DFT-r2SCAN gives MoSi62Sb [R3m] a computed energy band gap of 0.00 eV.